Simulation summary

## bare monoclinic ZrO2(-111), Hf atom (bonded to 4 N, and to 2 O of the surface) of intact adsorbed Hf(NEtMe)4, coverage 0.75 per nm²
r2SCAN on r2SCAN+rVV10 geometries results
Bader charge of Hf (ground state): 2.48 e
Bader charge of Hf (with the core hole, counting its charge): 2.51 e
adsorbate's gain of Bader electrons with the core hole (which overstates the charge transfer): 0.28

## Mn at the Σ5 (210)[001] symmetric tilt grain boundary in fcc Rh, substituting for Rh, 6.19 solute atoms per nm²
DFT (r2SCAN) results
shortest Mn-Rh distance: 2.80 Å
Bader charge of the Mn solute: 0.91 e
expansion normal to the boundary, relative to the clean one: 0.08 Å
magnetic moment of the Mn solute: 4.12 μB

## [PbF(H2O)3]+ (solvent: water), distorted seesaw, singlet
ωB97M-V/SMD//B3LYP-D4 with no outer waters results
HOMO energy: -10.838 eV
LUMO energy (may be a diffuse state): 0.605 eV
continuum solvation energy: -401.4 kJ/mol
dipole moment (about the center of mass): 12.30 D

## methyl-terminated amorphous SiO2 with residual OH (2.8 Si-CH3 and 1.4 OH per nm²), a model of SiOCH, SiCl4 adsorbed, 1.45 nm² cell
r2SCAN+rVV10 results
remark: one patch of a glass that a learned potential made; the slab may have a lower form
change in the cell's dipole moment on adsorption (positive if its positive end points outward): 0.01 e Å
zero-point correction to the adsorption energy: 0.01 eV
harmonic entropy of adsorption (250 °C, 1 bar): -147 J/(mol K)